{"compound": "amorphous gallium zinc oxide with an atomic Ga:Zn ratio of 1:1", "system": "H atom (neighbours Zn at 1.61 Å (which has 3 O), Zn at 1.67 Å (3 O); nearest O at 2.67 and 2.82 Å) at an O vacancy holding two H (charge 0; as two H on metals; the missing O was bonded to 2 Ga and 1 Zn; nearest metals Ga at 1.7 Å, Ga at 2.9 Å, Ga at 3.1 Å, Zn at 3.6 Å and Ga at 3.7 Å)", "method": "DFT-r2SCAN", "remark": "such values missed their lab check, which had only other elements; a learned potential made the glass; includes a lasting rearrangement of the glass; the sign means little, as η is near 1", "²H QCC (C_Q) [MHz]": -0.049, "EFG asymmetry parameter η": 0.97}
{"compound": "amorphous mixed oxide of indium, gallium and zinc in the atomic proportions 10:1:1", "system": "H atom (of a hydroxyl; nearest O at 0.968 and 2.60 Å; its O has In at 2.15 Å (which has 5 O), In at 2.16 Å (5 O), In at 2.33 Å (6 O)) at interstitial H (charge +1; as a hydroxyl; nearest metals In at 2.7 Å, In at 2.7 Å, In at 2.9 Å, Zn at 3.1 Å and In at 3.1 Å)", "method": "HSE06 on r2SCAN geometries", "remark": "such values missed their lab check, which had only other elements; a learned potential made the glass", "²H QCC (C_Q) [MHz]": 0.294, "EFG asymmetry parameter η": 0.04}
{"compound": "amorphous indium gallium oxide with an atomic In:Ga ratio of 1:5", "system": "H atom (neighbours In at 1.68 Å (which has 4 O), Ga at 2.13 Å (3 O); nearest O at 2.42 and 2.48 Å) at an O vacancy holding one H (charge -1; as H on metal; the missing O was bonded to 1 In and 2 Ga; nearest metals Ga at 1.4 Å, Ga at 1.6 Å, In at 2.4 Å, Ga at 2.9 Å and Ga at 3.4 Å)", "method": "LAK on r2SCAN geometries", "remark": "such values missed their lab check, which had only other elements; a learned potential made the glass; metals trap two of the electrons, and in HSE06 such forms are almost never as stable as charge +1", "²H QCC (C_Q) [MHz]": 0.077, "EFG asymmetry parameter η": 0.18}
{"compound": "amorphous mixed oxide of indium, gallium and zinc in the atomic proportions 2:1:2", "system": "H atom (neighbours Ga at 1.71 Å (which has 4 O), Ga at 1.87 Å (4 O); nearest O at 2.45 and 2.65 Å) at an O vacancy holding one H (charge -1; as H on metal; the missing O was bonded to 2 In and 1 Ga; nearest metals Ga at 1.6 Å, In at 1.6 Å, In at 2.8 Å, Ga at 3.2 Å and Zn at 3.5 Å)", "method": "HSE06 on r2SCAN geometries", "remark": "such values missed their lab check, which had only other elements; a learned potential made the glass; it may ionize in a larger cell; metals trap two of the electrons, and in HSE06 such forms are almost never as stable as charge +1", "²H QCC (C_Q) [MHz]": 0.072, "EFG asymmetry parameter η": 0.09}
{"compound": "amorphous indium zinc oxide with an atomic In:Zn ratio of 1:3", "system": "H atom (neighbours Zn at 1.88 Å (which has 4 O), Zn at 1.90 Å (3 O), Zn at 1.97 Å (4 O); nearest O at 2.92 and 2.95 Å) at an O vacancy holding one H (charge +1; as H on metal; the missing O was bonded to 4 Zn; nearest metals Zn at 1.9 Å, Zn at 2.0 Å, Zn at 2.0 Å, Zn at 3.0 Å and Zn at 3.5 Å)", "method": "DFT-r2SCAN", "remark": "such values missed their lab check, which had only other elements; a learned potential made the glass", "²H QCC (C_Q) [MHz]": -0.028, "EFG asymmetry parameter η": 0.66}
{"compound": "amorphous mixed oxide of indium, gallium and zinc in the atomic proportions 3:1:1", "system": "H atom (neighbours In at 1.81 Å (which has 4 O), In at 1.86 Å (4 O); nearest O at 2.15 and 2.73 Å) at interstitial H (charge -1; as H on metal; nearest metals In at 1.8 Å, In at 1.9 Å, In at 3.1 Å, In at 3.3 Å and Ga at 3.4 Å)", "method": "HSE06 on r2SCAN geometries", "remark": "such values missed their lab check, which had only other elements; a learned potential made the glass; usually not the lowest form at this charge", "²H QCC (C_Q) [MHz]": 0.064, "EFG asymmetry parameter η": 0.32}
{"compound": "amorphous mixed oxide of indium, gallium and zinc in the atomic proportions 1:4:1", "system": "H atom (neighbours Zn at 1.78 Å (which has 3 O), In at 1.87 Å (5 O); nearest O at 2.52 and 2.56 Å) at interstitial H (charge -1; as H on metal; nearest metals Zn at 1.8 Å, In at 1.9 Å, Ga at 2.9 Å, Zn at 2.9 Å and In at 3.1 Å)", "method": "HSE06 on r2SCAN geometries", "remark": "such values missed their lab check, which had only other elements; a learned potential made the glass; usually not the lowest form at this charge; the sign means little, as η is near 1", "²H QCC (C_Q) [MHz]": 0.038, "EFG asymmetry parameter η": 0.92}
{"compound": "amorphous In-Ga-Zn oxide (In:Ga:Zn = 3:1:2)", "system": "H atom (of a hydroxyl; nearest O at 1.041 and 1.46 Å; its O has Ga at 1.92 Å (which has 4 O), In at 2.24 Å (5 O), In at 2.27 Å (6 O)) at interstitial H (charge -1; as a hydroxyl; nearest metals Ga at 2.3 Å, Zn at 2.5 Å, In at 2.6 Å, In at 2.8 Å and Zn at 2.8 Å)", "method": "DFT-r2SCAN", "remark": "such values missed their lab check, which had only other elements; a learned potential made the glass; it may ionize in a larger cell; metals trap two of the electrons, and in HSE06 such forms are almost never as stable as charge +1", "²H QCC (C_Q) [MHz]": 0.117, "EFG asymmetry parameter η": 0.09}
{"compound": "amorphous In2O3", "system": "H atom (neighbours In at 1.85 Å (which has 5 O), In at 2.02 Å (5 O); nearest O at 2.54 and 2.71 Å) at an O vacancy holding one H (charge -1; as H on metal; the missing O was bonded to 4 In; nearest metals In at 1.9 Å, In at 2.2 Å, In at 2.4 Å, In at 2.4 Å and In at 3.4 Å)", "method": "LAK on r2SCAN geometries", "remark": "such values missed their lab check, which had only other elements; a learned potential made the glass; it may ionize in a larger cell; metals trap two of the electrons, and in HSE06 such forms are almost never as stable as charge +1; includes a lasting rearrangement of the glass; the sign means little, as η is near 1", "²H QCC (C_Q) [MHz]": 0.036, "EFG asymmetry parameter η": 0.98}
{"compound": "amorphous mixed oxide of indium, gallium and zinc in the atomic proportions 2:1:3", "system": "H atom (of a hydroxyl; nearest O at 0.970 and 2.23 Å; its O has Zn at 1.95 Å (which has 4 O), Zn at 2.03 Å (5 O), In at 2.40 Å (5 O)) at interstitial H (charge -1; as a hydroxyl; nearest metals Zn at 2.5 Å, Zn at 2.5 Å, In at 2.7 Å, Ga at 2.7 Å and Zn at 3.2 Å)", "method": "HSE06 on r2SCAN geometries", "remark": "such values missed their lab check, which had only other elements; a learned potential made the glass; it may ionize in a larger cell; metals trap two of the electrons, and in HSE06 such forms are almost never as stable as charge +1", "²H QCC (C_Q) [MHz]": 0.288, "EFG asymmetry parameter η": 0.05}
{"compound": "amorphous indium zinc oxide with an atomic In:Zn ratio of 1:2", "system": "H atom (of a hydroxyl; nearest O at 0.970 and 2.68 Å; its O has Zn at 2.00 Å (which has 4 O), Zn at 2.03 Å (4 O), Zn at 2.13 Å (4 O)) at interstitial H (charge -1; as a hydroxyl; nearest metals Zn at 2.3 Å, In at 2.4 Å, Zn at 2.5 Å, Zn at 2.6 Å and In at 3.1 Å)", "method": "HSE06 on r2SCAN geometries", "remark": "such values missed their lab check, which had only other elements; a learned potential made the glass; it may ionize in a larger cell; metals trap two of the electrons, and in HSE06 such forms are almost never as stable as charge +1; includes a lasting rearrangement of the glass", "²H QCC (C_Q) [MHz]": 0.290, "EFG asymmetry parameter η": 0.03}
{"compound": "amorphous indium zinc oxide with an atomic In:Zn ratio of 2:1", "system": "H atom (of a hydroxyl; nearest O at 0.988 and 1.77 Å; its O has In at 2.25 Å (which has 6 O), In at 2.26 Å (5 O), In at 2.39 Å (6 O)) at interstitial H (charge -1; as a hydroxyl; nearest metals In at 2.6 Å, In at 2.8 Å, In at 2.8 Å, In at 2.8 Å and In at 3.2 Å)", "method": "LAK on r2SCAN geometries", "remark": "such values missed their lab check, which had only other elements; a learned potential made the glass; it may ionize in a larger cell; metals trap two of the electrons, and in HSE06 such forms are almost never as stable as charge +1; includes a lasting rearrangement of the glass", "²H QCC (C_Q) [MHz]": 0.221, "EFG asymmetry parameter η": 0.02}
{"compound": "amorphous In-Ga oxide (In:Ga = 1:2)", "system": "H atom (neighbours Ga at 1.53 Å (which has 3 O); nearest O at 2.35 and 2.37 Å) at an O vacancy holding two H (charge +2; as one H on metal and a hydroxyl; the missing O was bonded to 2 In and 1 Ga; nearest metals Ga at 1.9 Å, In at 2.3 Å, In at 2.4 Å, In at 3.4 Å and Ga at 3.5 Å)", "method": "HSE06 on r2SCAN geometries", "remark": "such values missed their lab check, which had only other elements; a learned potential made the glass; includes a lasting rearrangement of the glass", "²H QCC (C_Q) [MHz]": 0.083, "EFG asymmetry parameter η": 0.08}
{"compound": "amorphous In-Ga oxide (In:Ga = 3:1)", "system": "H atom (neighbours In at 1.85 Å (which has 5 O), In at 1.97 Å (4 O); nearest O at 2.83 and 2.89 Å) at an O vacancy holding one H (charge -1; as H on metal; the missing O was bonded to 3 In and 1 Ga; nearest metals In at 2.1 Å, In at 2.2 Å, Ga at 2.5 Å, In at 2.7 Å and In at 3.6 Å)", "method": "DFT-r2SCAN", "remark": "such values missed their lab check, which had only other elements; a learned potential made the glass; it may ionize in a larger cell; metals trap two of the electrons, and in HSE06 such forms are almost never as stable as charge +1", "²H QCC (C_Q) [MHz]": 0.064, "EFG asymmetry parameter η": 0.13}
{"compound": "amorphous In-Ga-Zn oxide (In:Ga:Zn = 2:3:1)", "system": "H atom (of a hydroxyl; nearest O at 1.004 and 1.68 Å; its O has Zn at 1.94 Å (which has 5 O), In at 2.05 Å (6 O), In at 2.52 Å (6 O)) at interstitial H (charge -1; as a hydroxyl; nearest metals Ga at 2.3 Å, Zn at 2.5 Å, In at 2.6 Å, Ga at 3.1 Å and In at 3.1 Å)", "method": "DFT-r2SCAN", "remark": "such values missed their lab check, which had only other elements; a learned potential made the glass; metals trap two of the electrons, and in HSE06 such forms are almost never as stable as charge +1; includes a lasting rearrangement of the glass", "²H QCC (C_Q) [MHz]": 0.180, "EFG asymmetry parameter η": 0.05}
{"compound": "amorphous indium gallium oxide with an atomic In:Ga ratio of 2:1", "system": "H atom (neighbours Ga at 1.57 Å (which has 3 O), In at 2.28 Å (5 O); nearest O at 2.60 and 2.72 Å) at an O vacancy holding one H (charge -1; as H on metal; the missing O was bonded to 2 In and 2 Ga; nearest metals In at 1.9 Å, Ga at 1.9 Å, Ga at 2.1 Å, In at 2.6 Å and Ga at 3.5 Å)", "method": "HSE06 on r2SCAN geometries", "remark": "such values missed their lab check, which had only other elements; a learned potential made the glass; metals trap two of the electrons, and in HSE06 such forms are almost never as stable as charge +1", "²H QCC (C_Q) [MHz]": 0.080, "EFG asymmetry parameter η": 0.12}
{"compound": "Ga₂O₃ in the amorphous phase", "system": "H atom (neighbours Ga at 1.57 Å (which has 4 O), Ga at 2.07 Å (3 O); nearest O at 2.36 and 2.46 Å) at an O vacancy holding one H (charge -1; as H on metal; the missing O was bonded to 3 Ga; nearest metals Ga at 1.4 Å, Ga at 1.7 Å, Ga at 2.1 Å, Ga at 3.1 Å and Ga at 3.5 Å)", "method": "LAK on r2SCAN geometries", "remark": "such values missed their lab check, which had only other elements; a learned potential made the glass; metals trap two of the electrons", "²H QCC (C_Q) [MHz]": 0.075, "EFG asymmetry parameter η": 0.22}
{"compound": "amorphous Ga-Zn oxide (Ga:Zn = 1:2)", "system": "H atom (neighbours Zn at 1.68 Å (which has 3 O), Zn at 1.69 Å (3 O); nearest O at 2.70 and 2.91 Å) at an O vacancy holding two H (charge +2; as one H on metal and a hydroxyl; the missing O was bonded to 4 Zn; nearest metals Zn at 1.8 Å, Zn at 1.9 Å, Zn at 2.1 Å, Zn at 2.4 Å and Zn at 3.4 Å)", "method": "DFT-r2SCAN", "remark": "such values missed their lab check, which had only other elements; a learned potential made the glass", "²H QCC (C_Q) [MHz]": 0.051, "EFG asymmetry parameter η": 0.71}
{"compound": "amorphous indium zinc oxide with an atomic In:Zn ratio of 5:1", "system": "H atom (neighbours In at 1.87 Å (which has 5 O), In at 1.99 Å (4 O); nearest O at 2.43 and 2.67 Å) at an O vacancy with one H 3.7 Å away (charge -1; as H on metal; the missing O was bonded to 3 In; the metals nearest to the vacant site are In at 1.9 Å, In at 2.0 Å, In at 2.4 Å, In at 2.7 Å and Zn at 4.0 Å)", "method": "HSE06 on r2SCAN geometries", "remark": "such values missed their lab check, which had only other elements; a learned potential made the glass; the structure isn't a minimum in HSE06; it may ionize in a larger cell; metals trap two of the electrons, and in HSE06 such forms are almost never as stable as charge +1", "²H QCC (C_Q) [MHz]": 0.037, "EFG asymmetry parameter η": 0.88}
{"compound": "amorphous Ga-Zn oxide (Ga:Zn = 2:1)", "system": "H atom (neighbours Ga at 1.69 Å (which has 4 O), Zn at 2.02 Å (3 O), Ga at 2.10 Å (4 O); nearest O at 2.43 and 2.45 Å) at an O vacancy with one H 2.0 Å away (charge -1; as H on metal; the missing O was bonded to 2 Ga and 2 Zn; the metals nearest to the vacant site are Ga at 1.5 Å, Zn at 1.6 Å, Ga at 2.0 Å, Zn at 2.7 Å and Zn at 2.8 Å)", "method": "DFT-r2SCAN", "remark": "such values missed their lab check, which had only other elements; a learned potential made the glass; metals trap two of the electrons", "²H QCC (C_Q) [MHz]": 0.038, "EFG asymmetry parameter η": 0.36}
{"compound": "amorphous mixed oxide of indium, gallium and zinc in the atomic proportions 1:1:2", "system": "H atom (neighbours Zn at 1.67 Å (which has 3 O), In at 2.04 Å (5 O), In at 2.40 Å (5 O); nearest O at 2.69 and 2.75 Å) at an O vacancy holding one H (charge +1; as H on metal; the missing O was bonded to 2 In and 2 Zn; nearest metals Zn at 1.7 Å, In at 2.2 Å, In at 2.5 Å, Zn at 2.7 Å and Ga at 3.2 Å)", "method": "LAK on r2SCAN geometries", "remark": "such values missed their lab check, which had only other elements; a learned potential made the glass", "²H QCC (C_Q) [MHz]": 0.045, "EFG asymmetry parameter η": 0.22}
{"compound": "amorphous mixed oxide of indium, gallium and zinc in the atomic proportions 3:2:1", "system": "H atom (neighbours Zn at 1.71 Å (which has 3 O), In at 1.86 Å (4 O); nearest O at 2.67 and 2.78 Å) at interstitial H (charge -1; as H on metal; nearest metals Zn at 1.7 Å, In at 1.8 Å, In at 2.6 Å, In at 3.3 Å and Ga at 3.7 Å)", "method": "LAK on r2SCAN geometries", "remark": "such values missed their lab check, which had only other elements; a learned potential made the glass; usually not the lowest form at this charge", "²H QCC (C_Q) [MHz]": 0.069, "EFG asymmetry parameter η": 0.29}
{"compound": "amorphous indium gallium oxide with an atomic In:Ga ratio of 1:1", "system": "H atom (of a hydroxyl; nearest O at 0.977 and 1.90 Å; its O has Ga at 1.92 Å (which has 4 O), Ga at 1.98 Å (4 O)) at interstitial H (charge +1; as a hydroxyl; nearest metals Ga at 2.4 Å, Ga at 2.5 Å, Ga at 2.5 Å, Ga at 2.6 Å and In at 3.2 Å)", "method": "LAK on r2SCAN geometries", "remark": "such values missed their lab check, which had only other elements; a learned potential made the glass", "²H QCC (C_Q) [MHz]": 0.256, "EFG asymmetry parameter η": 0.07}
{"compound": "amorphous mixed oxide of indium, gallium and zinc in the atomic proportions 5:1:3", "system": "H atom (of a hydroxyl; nearest O at 0.998 and 1.68 Å; its O has In at 2.18 Å (which has 5 O), In at 2.20 Å (6 O), Zn at 2.38 Å (5 O)) at interstitial H (charge +1; as a hydroxyl; nearest metals Zn at 2.4 Å, Ga at 2.4 Å, In at 2.4 Å, In at 2.5 Å and Zn at 2.6 Å)", "method": "HSE06 on r2SCAN geometries", "remark": "such values missed their lab check, which had only other elements; a learned potential made the glass", "²H QCC (C_Q) [MHz]": 0.193, "EFG asymmetry parameter η": 0.07}
{"compound": "amorphous InGaZnO4", "system": "H atom (neighbours Zn at 1.58 Å (which has 3 O), Ga at 1.96 Å (3 O); nearest O at 2.41 and 2.70 Å) at an O vacancy holding one H (charge -1; as H on metal; the missing O was bonded to 2 Ga and 1 Zn; nearest metals Ga at 1.5 Å, Ga at 1.5 Å, Zn at 2.0 Å, Zn at 3.8 Å and In at 3.8 Å)", "method": "HSE06 on r2SCAN geometries", "remark": "such values missed their lab check, which had only other elements; a learned potential made the glass; metals trap two of the electrons, and in HSE06 such forms are almost never as stable as charge +1", "²H QCC (C_Q) [MHz]": 0.058, "EFG asymmetry parameter η": 0.37}
{"compound": "amorphous mixed oxide of indium, gallium and zinc in the atomic proportions 2:1:1", "system": "H atom (neighbours Ga at 1.57 Å (which has 3 O), Ga at 2.02 Å (4 O); nearest O at 2.52 and 2.52 Å) at an O vacancy holding one H (charge -1; as H on metal; the missing O was bonded to 1 In and 2 Ga; nearest metals Ga at 1.9 Å, Ga at 2.0 Å, In at 2.3 Å, In at 3.0 Å and Zn at 3.5 Å)", "method": "LAK on r2SCAN geometries", "remark": "such values missed their lab check, which had only other elements; a learned potential made the glass; it may ionize in a larger cell; metals trap two of the electrons, and in HSE06 such forms are almost never as stable as charge +1", "²H QCC (C_Q) [MHz]": 0.089, "EFG asymmetry parameter η": 0.10}
{"compound": "amorphous indium zinc oxide with an atomic In:Zn ratio of 1:1", "system": "H atom (neighbours Zn at 1.66 Å (which has 3 O), In at 1.92 Å (5 O); nearest O at 2.33 and 2.38 Å) at an O vacancy with one H 4.1 Å away (charge -1; as H on metal; the missing O was bonded to 2 In and 2 Zn; the metals nearest to the vacant site are Zn at 1.6 Å, In at 1.8 Å, In at 2.5 Å, In at 3.1 Å and Zn at 3.3 Å)", "method": "HSE06 on r2SCAN geometries", "remark": "such values missed their lab check, which had only other elements; a learned potential made the glass; metals trap two of the electrons, and in HSE06 such forms are almost never as stable as charge +1", "²H QCC (C_Q) [MHz]": 0.073, "EFG asymmetry parameter η": 0.24}
{"compound": "amorphous mixed oxide of indium, gallium and zinc in the atomic proportions 4:1:1", "system": "H atom (of a hydroxyl; nearest O at 0.980 and 1.96 Å; its O has Ga at 1.92 Å (which has 5 O), In at 2.08 Å (5 O)) at interstitial H (charge +1; as a hydroxyl; nearest metals Zn at 2.3 Å, Ga at 2.5 Å, In at 2.6 Å, In at 3.4 Å and In at 3.4 Å)", "method": "HSE06 on r2SCAN geometries", "remark": "such values missed their lab check, which had only other elements; a learned potential made the glass; includes a lasting rearrangement of the glass", "²H QCC (C_Q) [MHz]": 0.246, "EFG asymmetry parameter η": 0.09}
{"compound": "amorphous gallium zinc oxide with an atomic Ga:Zn ratio of 5:1", "system": "H atom (neighbours Ga at 1.58 Å (which has 3 O), Ga at 1.76 Å (4 O); nearest O at 2.29 and 2.45 Å) at an O vacancy with one H 4.0 Å away (charge +1; as H on metal; the missing O was bonded to 3 Ga; the metals nearest to the vacant site are Ga at 1.7 Å, Ga at 2.1 Å, Ga at 2.4 Å, Ga at 3.0 Å and Ga at 3.4 Å)", "method": "DFT-r2SCAN", "remark": "such values missed their lab check, which had only other elements; a learned potential made the glass; includes a lasting rearrangement of the glass", "²H QCC (C_Q) [MHz]": 0.105, "EFG asymmetry parameter η": 0.14}
{"compound": "amorphous gallium zinc oxide with an atomic Ga:Zn ratio of 1:5", "system": "H atom (neighbours Zn at 1.62 Å (which has 3 O), Zn at 1.66 Å (3 O); nearest O at 2.44 and 2.91 Å) at an O vacancy holding one H (charge -1; as H on metal; the missing O was bonded to 5 Zn; nearest metals Zn at 2.0 Å, Zn at 2.0 Å, Zn at 2.2 Å, Zn at 2.4 Å and Zn at 2.5 Å)", "method": "HSE06 on r2SCAN geometries", "remark": "such values missed their lab check, which had only other elements; a learned potential made the glass; it may ionize in a larger cell; metals trap two of the electrons, and in HSE06 such forms are almost never as stable as charge +1", "²H QCC (C_Q) [MHz]": 0.079, "EFG asymmetry parameter η": 0.36}